We ran rev-vdW-DF2 on Mo<sub>2</sub>STe<sub>3</sub> (space group No. 156) (P3m1 ordering, 18% unlike pairs) and found that its mass density is 7.189 g cm⁻³, its average nearest-neighbor distance is 2.631 Å, its a-axis length is 3.444 Å and its unit-cell edge length c is 27.29 Å.
When RbKCsP (space group No. 186) is calculated with HSE, the mass density is 2.872 g cm⁻³, the average nearest-neighbor distance is 3.353 Å, the a-axis length is 6.152 Å, the unit-cell edge length c is 10.18 Å and the mean Cs-site bond distance (CN = 3) is 3.561 Å.